Computed values

HSE06 hybrid DFT predicts that CaNbO6Ta (space group No. 163) has a calculated E_gap of 5.40 eV. r2SCAN+U gives CaYTi2O6 (space group Pc) a calculated E_gap of 0.50 eV. GW (G0W0 from r2SCAN) gives Ag3Mg2SbO6 (space group P3112) a calculated E_gap of 2.60 eV. HSE06 hybrid DFT gives KNi2O4 (space group No. 2) a calculated E_gap of 2.10 eV. HSE06 hybrid DFT predicts that BaO7U2 (space group No. 141) has a calculated E_gap of 4.02 eV. HSE06 hybrid DFT gives Br5MnRb2 (space group No. 107) a calculated E_gap of 1.19 eV. HSE06 hybrid DFT predicts that RbVBrCl4 (space group C2/m) has a calculated E_gap of 2.42 eV. r2SCAN meta-GGA predicts that HfIr2Nb (space group No. 123) has a calculated E_gap of 0.00 eV. HSE06 hybrid DFT gives CeBi3S6 (space group P21/m) a calculated E_gap of 1.97 eV. HSE06 hybrid DFT gives Bi3Cl4O4Y (space group No. 25) a calculated E_gap of 3.82 eV. GW (G0W0 from r2SCAN) gives Ba2GeO2S2 (space group No. 11) a calculated E_gap of 4.89 eV. HSE06 hybrid DFT gives CrO6PbSe (space group No. 5) a calculated E_gap of 1.96 eV. HSE06 hybrid DFT predicts that Ag5FSe2 (space group No. 8) has a calculated E_gap of 0.00 eV. HSE06 hybrid DFT gives KAgSeCl6 (space group P312) a calculated E_gap of 3.18 eV. r2SCAN+U gives Ba4NiFe3O12 (space group R-3m) a calculated E_gap of 0.00 eV. HSE06 hybrid DFT predicts that Ba2PdTeO6 (space group C2/m) has a calculated E_gap of 2.42 eV.